Calculated properties

We ran HSE06 on ZnAu4Ge (space group No. 70) (remark: doubtful: it includes the strain energy of another functional's geometry) and found that its formation energy is 0.02 eV per atom. When Pb2STe (space group Pmc21) is calculated with HSE06, the calculated widest gap near the Fermi level is 0.371 eV and the calculated gap between filled and empty levels is 0.371 eV. We ran PET-OMat-S (machine-learned potential) on the (100) surface of BaSrCdPBi (space group Cmc21) (9.2 Å film) and found that its surface energy is 0.52 J/m². We ran r²SCAN on Ru on the Ti site in titanium disulfide (space group No. 141) (1 of 8 replaced) (remark: doubtful: the moment doesn't fit the electron count, so bands are partly filled on this k-mesh) and found that its net spin moment of the cell is 1.752 μB and its largest spin moment on one atom is 1.033 μB. When ordered In0.75Ga0.25Se (space group No. 187) is calculated with DSH, the calculated widest gap near the Fermi level is 1.628 eV and the calculated gap between filled and empty levels is 1.628 eV. When a neutral Rb vacancy defect (12-fold site) in Mn2Rb3Br7 (space group No. 139) (supercell of 24 atoms) is calculated with PBEsol+U (remark: not the ground state), the net spin moment of the cell is 19 μB and the largest spin moment on one atom is 4.563 μB. When Ge on the Sb site in ordered TiP0.5Sb0.5 (space group No. 194) (1 of 8 replaced) is calculated with PBEsol+SOC, the density of states within about 0.4 eV of the Fermi level is 0.522 states/eV per atom. We ran HSE06 on a neutral Si vacancy defect (site 2 of 2) in MoSi3C4 (space group No. 25) (supercell of 32 atoms) and found that its density of states within about 0.4 eV of the Fermi level is 0.276 states/eV per atom. When the (100) facet of MnSr2O3Cl (space group No. 129) (5.8 Å thick layer) is calculated with r2SCAN+rVV10, the electron affinity is 3.25 eV. When Cu substituting for Ir in Nb3Ir (space group Pm-3n) (1 in 8) is calculated with vdW-DF3-opt1, the density of states within about 0.4 eV of the Fermi level is 0.843 states/eV per atom. When Te on the I site in NbSe2IBr (space group No. 2) (1 of 6 replaced) is calculated with PBEsol+SOC, the net spin moment of the cell is 0.975 μB, the largest spin moment on one atom is 0.234 μB and the largest orbital moment on one atom, in size is 0.024 μB. We ran r²SCAN on the (101) surface of NbAu4 (space group I4/mmm) (11.4 Å film) and found that its density of states within about 0.2 eV of the Fermi level is 0.517 states/eV per atom.